Calculated properties

- Pt6ZnAl [P4/mmm]: r²SCAN density 17.78 g/cc, energy relative to competing phases 7 meV per atom, crystal binding energy relative to isolated atoms 5.44 eV atom⁻¹, N(E_F) 0.74 per eV per atom
- TaNi2Ru [P4/mmm]: r²SCAN computed band gap E_g 0.0 eV
- Bi3O2S3 [I4/mmm]: r2SCAN+D4 total magnetic moment per atom 0.0 Bohr magnetons per atom
- BiAsS4 [P4/n]: HSE06+D3 computed E_g (direct) 2.26 eV, density 4.92 g/cc, energy relative to competing phases 140 meV per atom